Simulation summary

formula & space group & system & method & remark & result \\
\hline
Cd$_{3}$In$_{4}$Al intermetallic & I4/mmm & (301) face & r²SCAN+rVV10 & - & surface energy per unit area 0.62 J/m^2 \\
ordered Hf$_{0.5}$Zr$_{0.5}$Os & Fm$\bar{3}$m & - & r²SCAN & - & formation energy -0.70 eV/atom \\
kesterite Cu$_{2}$BeSnSe$_{4}$ & - & temperature: 300 & r²SCAN & - & phonon thermal conductivity along the c axis at 300 K from r2SCAN Boltzmann transport calculations 6.37 W/mK \\
(1$\bar{1}$0)-oriented Li$_{7}$AlGe$_{2}$P$_{6}$ surface & P1 & - & r²SCAN & may be polar & surface energy per unit area 0.60 J/m^2 \\
ordered SnSe$_{0.2}$S$_{0.8}$ & Cmc2$_{1}$ & - & r²SCAN & - & D$_{calc}$ 5.03 g/cm^3; energy relative to the most stable decomposition products 8 meV per atom; cohesive energy 3.54 eV/atom \\
NiWSe$_{2}$Cl$_{2}$ & P3m1 & temperature: 300, mass of: Ni, mass: 140.0 & Boltzmann equation in r²SCAN+rVV10, with Ni's mass set to 140 & without scattering by spins & r2SCAN Boltzmann-transport lattice thermal conductivity κ$_{lat}$ at 300 K, averaged over x, y and z, with the mass of one element artificially changed 18.97 W/mK; lattice thermal conductivity along the most conductive direction at 300 K (BTE, r2SCAN, atomic mass of one element changed) 28.15 W/mK; lowest directional κ$_{L}$ at 300 K (r2SCAN, phonon BTE, mass of one element altered) 0.63 W/mK; lattice thermal conductivity anisotropy κ$_{max}$/κ$_{min}$ at 300 K with one element's mass changed (BTE, r2SCAN) 44.58; mean phonon thermal conductivity of the isotopically pure crystal at 300 K from the Boltzmann transport equation in r2SCAN, with the mass of one element altered 20.11 W/mK; κ$_{L}$ along a at 300 K (BTE, r2SCAN, one element's mass modified) 28.15 W/mK \\
MgTe & F-43m & (100) surface & r²SCAN & - & surface energy per unit area 0.55 J/m^2 \\
Li$_{7}$I$_{8}$ (lithium iodide) & Cm & - & HSE & - & calculated direct gap E$_{g}$^dir 2.86 eV \\
As$_{2}$Te$_{2}$Se & P2$_{1}$/c & temperature: 600, bands: hse06, carriers: electrons, doping: 19 & r²SCAN's bands fitted to HSE06's (with spin-orbit coupling) & - & E$_{g}$ used (HSE06+SOC) 0.96 eV \\
(010)-oriented ZnIn$_{2}$GeN$_{4}$ surface & Pc & - & r²SCAN+rVV10 & - & surface energy per unit area 1.55 J/m^2 \\
Cs4HgGa2SiTe8 & Cc & - & r²SCAN & - & bulk elastic modulus 17 GPa \\
BaGaBi intermetallic & P3m1 & - & r²SCAN & without spin-orbit coupling & calculated energy band gap 0.33 eV \\